Calculated properties

cubic CsRbAuI [No. 216] by DFT (PBEsol) => elastic constant C44 6.23 GPa, Poisson's ratio (Hill average) 0.283, longitudinal speed of sound in a polycrystal 2.024 km/s, transverse speed of sound in a polycrystal 1.114 km/s, elastic Debye temperature 108.3 K
tetragonal LaCoIrGe2 [No. 119] by PET-OMat-S (machine-learned potential) => shear modulus (Hill average) 64.45 GPa, Young's modulus (Hill average) 162.8 GPa, elastic constant C11 201.8 GPa, elastic constant C12 75.90 GPa, elastic constant C13 82.48 GPa, elastic constant C33 152.0 GPa
rhombohedral ordered Cd0.6Zn0.4S0.8Se0.2 [No. 160], -0.5% uniaxial strain parallel to [11-20] by r2SCAN+D3(BJ)-ATM => theoretical smallest direct gap 1.236 eV
monoclinic LuBiO4 [No. 13] by AM05 => theoretical smallest direct gap 0.451 eV
tetragonal Ti5MoAu2 [No. 115] by DFT (PBEsol) => volume 15.9 Å³ per atom
monoclinic AgHgInSe3 [No. 8] by DFT (PBEsol) => lowest optical phonon at the zone centre (negative if imaginary) 21.54 cm⁻¹
tetragonal Sc2IrAg [No. 123] by HISS+SOC => theoretical band gap 0.00 eV
tetragonal Sc2ZrZnC [No. 123] by HSE06 hybrid DFT => theoretical band gap 0.00 eV